DFT results

reduced-density amorphous InGaZnO₄ (ρ = 4.75 g cm⁻³), O atom (bonded to 1 In, 1 Ga and 1 Zn; 3.13 Å from the defect) at an O vacancy (charge 0; the missing O was bonded to 1 In, 1 Ga and 1 Zn; nearest metals In at 1.6 Å, Ga at 1.7 Å, Zn at 1.8 Å, In at 3.7 Å and Zn at 4.0 Å) by LAK on r²SCAN geometries (remark: such values missed their lab check; a learned potential made the glass) => ¹⁷O NMR quadrupolar coupling parameter C_Q 4.40 MHz
CHCHCHCHCHC on Rh(111) by rev-vdW-DF2 (remark: this method missed its lab check) => E_form using CH₄ gas and H₂ gas as references 5.13 eV
clean monoclinic ZrO₂(1̄11), ordered monolayer of the thiol C12H10S (R-SH → RS* + H*, R = biphenyl-4-yl, H* on a surface anion), grafting density 2.25 molecules/nm², 1 per simulation cell by rev-vdW-DF2 (remark: this kind of calculation missed its lab check; such changes were mostly too negative) => work function shift ΔΦ on coating (vacuum-level step, excluding band bending) -0.53 eV
CH₃CH₂CH₂(a) → CH₃CH₂CH(a) + H(a) on the Si-terminated (101̄2) face of TaSi₂ by RPBE//rev-vdW-DF2 (remark: not checked against measurements) => ΔE_rxn (species adsorbed separately) 0.41 eV
α-Al₂O₃, Liᵢ, growth conditions chosen to minimise the dopant's formation energy, Li chemical potential -1.19 eV referenced to the element by r²SCAN with HSE06 band edges (remark: a lower state may be missing; not checked against measurements) => ΔEf(q = +1) with the Fermi energy at the VBM -2.82 eV, formation energy (EF = Eg/2) 1.24 eV
gas-phase dissociative electron attachment e⁻ + V(OMe)2 → V(OMe)⁻ + OCH3 by CCSD(T)//ωB97X-D3(BJ) (remark: not checked against measurements) => 0 K thermochemical limit for the reaction 4.27 eV
unsupported 6-cation-layer (001) slab cleaved from ferroelectric o-HfO₂ (Pca21), polar axis along c, 1×2 cell, OH⁻ added to the positive face and H⁺ to the negative face, 2 of each per 52 Å² cell by HSE06 on r²SCAN+rVV10 geometries (remark: not checked against measurements; sensitive to the arrangement of H; the k-mesh can miss a band edge) => ionization energy (IE) of the surface toward which the polarization points 7.64 eV, IP (P⁻ surface) 6.47 eV, electron affinity E_vac − EC on the side with positive bound polarization charge 2.56 eV, electron affinity (negative polarization face) 1.39 eV, calculated VBM–CBM gap (counting any surface states) 5.1 eV
non-crystalline In–Ga–Zn oxide with [In]:[Ga]:[Zn] = 2:1:3, O atom (bonded to 1 In and 2 Zn; to 1 In and 3 Zn without the defect; 3.40 Å from the defect) at interstitial H (charge -1; as a hydroxyl; nearest metals Zn at 2.5 Å, Zn at 2.6 Å, In at 2.7 Å, In at 2.9 Å and Zn at 2.9 Å) by DFT (r2SCAN) (remark: not checked against measurements; a learned potential made the glass; it may ionize in a larger cell; metals trap two of the electrons, and in HSE06 such forms are almost never as stable as charge +1; without the cell's charged background, about 0.2 eV higher per unit of positive charge; with the core hole its sign may differ) => initial-state ΔBE(O 1s) vs. the O mean in the defect-free film -1.02 eV, initial-state O 1s core-level shift (CLS) from the same atom's binding energy in the pristine structure -0.01 eV
AlMe2Cl on H-terminated Ge(100)-(2×1) with one H per dimer atom, molecularly adsorbed at 0.78 per nm² by RPBE-D3//r²SCAN+rVV10 (remark: not checked against measurements; counts from the monomer, though the vapour can be largely dimers) => E_ads (negative for stable adsorption) -0.60 eV
amorphous In2O3, In atom (bonded to 5 O; 2.91 Å from the defect) at interstitial H (charge -1; as a hydroxyl; nearest metals In at 2.6 Å, In at 2.7 Å, In at 2.8 Å, In at 2.9 Å and In at 2.9 Å) by HSE06 on r²SCAN geometries (remark: such values missed their lab check, which had only other elements; a learned potential made the glass; it may ionize in a larger cell; metals trap two of the electrons, and in HSE06 such forms are almost never as stable as charge +1; includes a lasting rearrangement of the glass) => C_Q(¹¹⁵In) 166 MHz
wurtzite CoO(0001) with 5.7 bridging OH per nm² (a model of cobalt's native oxide), carrying the product of MoCl5 → MoCl4* + Cl*, H2 adsorbed, A = 1.40 nm², P = 10 Pa by transition-state theory on optB88-vdW//r²SCAN+rVV10 (remark: not checked against measurements; the precursor's own reaction is doubtful; this method nearly closes the oxide's gap) => base-10 logarithm of the equilibrium fractional coverage of the intact adsorbate at 250 °C, without reactions -10.3
Al₃Sc (Pm3̄m, No. 221), W substituting for Sc at the (111) antiphase boundary, fault vector 1/2[11̄0] by r²SCAN (VASP) => Q_Bader(W), site nearest the fault plane -2.8 e, minimum W–Al separation for the site nearest the fault plane 2.674 Å, W off-site displacement (site nearest the fault plane) 0.12 Å, Q_Bader(W), far from the fault -2.5 e, shortest W–Al bond length far from the fault 2.826 Å, off-center displacement of W far from the fault 0.01 Å
dissociation of adsorbed CH₃C(CH₂)CH₃ into CH₃C(CH₂)CH₂* and H* on Si-terminated t-WSi₂(112) (tetragonal) by RPBE//rev-vdW-DF2 => Ea from the adsorbed reactant 0.49 eV, transition-state level on the energy profile, with the gas-phase reactant as zero 0.20 eV
gas-phase reaction W(tBu)F5 → WF5 + tBu by ωB97M(2)//PBE0-D3(BJ) => bond dissociation enthalpy, ΔH_298 183.6 kJ mol⁻¹
dissociation of gaseous CoCl₂(C₂H₄) into CoCl₂ and C₂H₄ by ωB97M-V//ωB97X-D3(BJ) (remark: not checked against measurements) => bond dissociation energy at 0 K 0.53 eV
the gas-phase insertion PtCl2(CO)2 + SiH2 → Pt(SiH2Cl)Cl(CO)2 by ωB97M-V//ωB97X-D3(BJ) (remark: this method missed its lab check on transition metals' reaction enthalpies) => ΔHr(T = 298 K) -349.7 kJ mol⁻¹, ΔG_rxn (100 °C, 1 bar) -293.0 kJ mol⁻¹, ΔG_rxn (200 °C, 1 bar) -277.1 kJ mol⁻¹, ΔG_rxn (300 °C, 1 bar) -261.2 kJ mol⁻¹, ΔG_rxn (400 °C, 1 bar) -245.4 kJ mol⁻¹